Simulation summary

## K2PtCl6-type Rb2TiCl6
r2SCAN results
density: 2.883 g/cm³
average distance from each atom to its closest neighbor: 2.613 angstrom
cell length a: 9.980 angstrom
mean bond length at the Rb site for 12-fold coordination: 3.532 angstrom
observed: density 2.92 g/cm³ (298 K), a = 9.94 Å (K2PtCl6 type (J1_1))